Computed values

Formula  Space group  Case  lab value  Method  Remark  Total magnetic moment per atom [μ_B/atom]
SRO  I4/mcm, tetragonal  -  SrRuO3 (perovskite): saturation moment per atom = 0.32 μB (approximate, ground state)  LDA  -  0.23
FeVO4  Cmcm  +2.25% shear strain between [001] and [010]  -  AM05+U  not the ground state  0.83
Li7VO6  R3  -  -  PBE+U  -  0.00
Al₄RhCo₃  Im3̄m, cubic  with the lattice vectors of Ru₃RhAl₄  -  RPBE  -  0.03
CrMoCN  P3m1  -  -  HSE06  -  0.28
Na2NiCoAs2  P-4m2  -  -  PBE  -  0.28
LiCr7O12  Im-3  -  -  PBE+U  -  0.95
Co₃OsZr₂  R3̄m, rhombohedral  -  -  r2SCAN  -  0.64
ReMn5Pt2  P4/mmm  -1.5% biaxial strain in the (001) plane  -  PBE  -  0.36
Pb2CoHgO4  P4/mmm  -  -  PBEsol  -  0.23
Fe7O8  R-3m  -  -  PBEsol  -  0.29
Nb2Re2S5Se3  P3m1  -  -  PBE+D3(BJ)  -  0.03